Compound; Space group; System; Theory; Theoretical energy gap between occupied and unoccupied states [eV]
Sn3ZrS4Se4; P3m1; Bi incorporated on the S sublattice (BiS) (site 1 of 4), on 1 of 12 sublattice sites; HSE06; 0.000